DFT results

HSE06 gives Rb2AgP (Cmcm) a calculated band gap of 1.81 eV.

HSE06 predicts that GaCuI4 (I-4) has a calculated band gap of 2.97 eV.

r²SCAN+rVV10 gives BeB2 (P63/mmc) a calculated band gap of 0.00 eV.

HSE06 gives Cs2ThCl6 (P-3m1) a calculated band gap of 6.34 eV.

r²SCAN predicts that Zr2TcFe (Fm-3m) has a calculated band gap of 0.00 eV.

PBE+D3 gives AgSe2O5 (C2/c) a calculated band gap of 0.00 eV.

DD-RSH-CAM with spin-orbit coupling gives Cs2P3 (Fmmm) a calculated band gap of 1.94 eV.

PBE predicts that LaCu3Mn4O12 (Im-3) has a calculated band gap of 0.00 eV.